Calculated properties

Compound & Space group & Case & Method & Remark & Extrinsic diffusion activation energy (fixed vacancy concentration) [eV] \\
\hline
Ru2Al3 & #139 & zirconium diffusing by the vacancy mechanism, replacing aluminum, with an aluminum-site vacancy as its partner & PBEsol on r2SCAN geometries & the same calculation in r2SCAN missed its lab check; a lower, disordered structure isn't counted; an upper bound & 1.31 \\
V2N & P-31m & Zn migration by the vacancy mechanism, on V's site, paired with a vacancy of V & PBEsol on r2SCAN geometries & the same calculation in r2SCAN missed its lab check; a structure wasn't relaxed in its final electronic state & 2.57 \\
Ta2AlC & #194 & bismuth diffusing by the vacancy mechanism, replacing aluminum, with an aluminum-site vacancy as its partner & RPBE on r2SCAN geometries & the same calculation in r2SCAN missed its lab check; may not be converged with the cell's size & 0.15 \\
niobium mononitride & #187 & manganese diffusing by the vacancy mechanism, replacing niobium, with a niobium-site vacancy as its partner & optB86b-vdW on r2SCAN geometries & the same calculation in r2SCAN missed its lab check & 2.51 \\
titanium monosilicide & #62 & ruthenium diffusing by the vacancy mechanism, replacing titanium, paired with a titanium vacancy, with b < c < a & PBEsol on r2SCAN geometries & the same calculation in r2SCAN missed its lab check & 2.82 \\
molybdenum disilicide & #139 & palladium diffusing by the vacancy mechanism, replacing silicon, with a silicon-site vacancy as its partner & optB86b-vdW on r2SCAN geometries & the same calculation in r2SCAN missed its lab check; may not be converged with the cell's size; an upper bound & 0.77 \\
tungsten carbide & #187 & rhodium diffusing by the vacancy mechanism, replacing tungsten, with a tungsten-site vacancy as its partner & optB86b-vdW on r2SCAN geometries & the same calculation in r2SCAN missed its lab check & 3.33 \\
V2AlC & P63/mmc & Re migration by the vacancy mechanism, on Al's site, paired with a vacancy of Al & RPBE on r2SCAN geometries & the same calculation in r2SCAN missed its lab check & 1.38 \\
vanadium mononitride & #187 & manganese diffusing by the vacancy mechanism, replacing nitrogen, with a nitrogen-site vacancy as its partner & optB86b-vdW on r2SCAN geometries & the same calculation in r2SCAN missed its lab check; a lower path may be missing & 2.75 \\
iridium monosilicide & #62 & lanthanum diffusing by the vacancy mechanism, Si-site species + V_Si pair, cell setting with b < a < c & optB86b-vdW on r2SCAN geometries & the same calculation in r2SCAN missed its lab check; may not be converged with the cell's size; an upper bound & -0.35 \\
OsAl & #221 & gallium diffusing by the vacancy mechanism, replacing osmium, with an osmium-site vacancy as its partner & PBEsol on r2SCAN geometries & the same calculation in r2SCAN missed its lab check; an upper bound & 2.90 \\
tantalum mononitride & #189 & calcium diffusing by the vacancy mechanism, replacing tantalum, with a tantalum-site vacancy as its partner & DFT (r2SCAN) & this method missed its lab check; may not be converged with the cell's size & 4.23 \\
niobium diboride & #191 & hafnium diffusing by the vacancy mechanism, replacing niobium, with a niobium-site vacancy as its partner & RPBE on r2SCAN geometries & the same calculation in r2SCAN missed its lab check & 6.04 \\
titanium disilicide & #63 & cobalt diffusing by the vacancy mechanism, on the Si site, paired with a V_Si, axes a < c < b & PBEsol on r2SCAN geometries & the same calculation in r2SCAN missed its lab check & 1.44 \\
titanium diboride & #191 & calcium diffusing by the vacancy mechanism, replacing titanium, with a titanium-site vacancy as its partner & optB86b-vdW on r2SCAN geometries & the same calculation in r2SCAN missed its lab check; may not be converged with the cell's size & 5.99 \\
MoC & P-6m2 & Be migration by the vacancy mechanism, on Mo's site, paired with a vacancy of Mo & PBEsol on r2SCAN geometries & the same calculation in r2SCAN missed its lab check & 2.26 \\